DFT results

Q: What does scalar-relativistic r2SCAN give for an isolated pair of neutral Ca and Bi atoms (lowest electronic state found, spin-unrestricted)?
A: The ⟨S²⟩ value at R = 2.2 Å is 0.76, the ⟨S²⟩ value at R = 2.4 Å is 0.87 and the ⟨S²⟩ value at R = 2.6 Å is 0.90.

Task: estimate the PBE0-D3(BJ)//ωB97X-D3(BJ) result for gas-phase ligand exchange between NiCl2 and Al(CH3)3 to form Ni(CH3)Cl and Al(CH3)2Cl (remark: not checked against measurements).
Answer: ΔH of reaction at 298 K -15.0 kJ/mol

Task: estimate the HSE06 result for a Cu-for-Zr substitution in monoclinic zirconia (No. 14) (energetically preferred configuration in each charge state) (remark: not checked against measurements).
Answer: ΔEf (q = -3, EF = E_VBM) at a hydrostatic volume change ΔV/V0 = -1.5% 155 meV, ΔEf (q = -3, EF = E_VBM) at a hydrostatic volume change ΔV/V0 = +1.5% -128 meV, change in defect formation energy at -2% biaxial strain in the (001) plane for charge state -3, with the Fermi level at the VBM 540 meV, change in defect formation energy at +2% biaxial strain in the (001) plane for charge state -3, with the Fermi level at the VBM -436 meV, formation energy change ΔE_form at the VBM for defect charge -3 (uniaxial stress ∥ [100], -1% strain) 139 meV and formation energy change ΔE_form at the VBM for defect charge -3 (uniaxial stress ∥ [100], +1% strain) -148 meV

Task: estimate the ωB97M(2)//PBE0-D3(BJ) result for the gas-phase reaction Rh(C5Me5)(chd) + NH3 → Rh(NH2)(chd) + C5Me5H (chd: 1,3-cyclohexadiene) (remark: not checked against measurements; the saddle lies below the separated products; the barrier from the reactants' complex may be much higher).
Answer: enthalpy of activation, ΔH‡, at T = 298 K for a single step, with separated reactants as the zero of enthalpy 196.8 kJ/mol